First-principles data

Q: What does rev-vdW-DF2 give for the reaction Mo(N(CH3)2)2* → Mo(N(CH3)2)* + N(CH3)2* on Mo(111)?
A: The Mo-N distance in the transition state (breaking bond) is 3.69 Å, the magnitude of the transition state's imaginary frequency (rigid slab) is 46 cm-1, the net Bader charge on the adsorbate in the transition state is -0.76 e and the zero-point correction to the forward barrier is -0.04 eV.

Task: estimate the rev-vdW-DF2 result for the reaction Mo((CH3)3CN)2(N(CH3)2)(NH3)* → Mo((CH3)3CN)2(N(CH3)2)* + NH3* on Mo/N-terminated β-Mo2N(001) (remark: the barrier may be too low, as DFT didn't follow the whole path).
Answer: Mo-N distance in the transition state (breaking bond) 2.60 Å, magnitude of the transition state's imaginary frequency (rigid slab) 138 cm-1, net Bader charge on the adsorbate in the transition state -1.02 e and zero-point correction to the forward barrier -0.02 eV

Q: What does rev-vdW-DF2 give for the reaction Mo((CH3)3CN)2(N(CH3)2)* → Mo((CH3)3CN)2* + N(CH3)2* on Si-terminated Mo3Si(110)?
A: The Mo-N distance in the transition state (breaking bond) is 3.03 Å, the magnitude of the transition state's imaginary frequency (rigid slab) is 53 cm-1, the net Bader charge on the adsorbate in the transition state is -2.07 e and the zero-point correction to the forward barrier is -0.04 eV.

Q: What does rev-vdW-DF2 give for the reaction Mo((CH3)3CN)(N(CH3)2)2* → Mo((CH3)3CN)(N(CH3)2)* + N(CH3)2* on Si-terminated tetragonal MoSi2(112) (remark: the barrier may be too low, as DFT didn't follow the whole path)?
A: The Mo-N distance in the transition state (breaking bond) is 3.03 Å, the magnitude of the transition state's imaginary frequency (rigid slab) is 22 cm-1, the net Bader charge on the adsorbate in the transition state is -0.89 e and the zero-point correction to the forward barrier is -0.05 eV.